DFT results

r2SCAN predicts that Y3NiGa3Ge2 in P-62m has a R at λ = 450 nm of 52 %, a R at λ = 550 nm of 50 %, a R at λ = 633 nm of 50 % and a R at λ = 650 nm of 50 %.

r2SCAN+U gives Sr2PuVO6 in P2_1/c a size of the V NMR quadrupolar coupling CQ of 6.27 MHz and a highest-frequency V NQR line of 1.34 MHz.

r2SCAN gives Ca3ScSn12 in P4/mmm an imaginary part of the interband dielectric function at 3 eV of 9.2 and an imaginary part of the interband dielectric function at 5 eV of 5.6.

r2SCAN+rVV10 predicts that K2LaUTe4 in P2/m has a magnetisation μ0M of 0.12 T.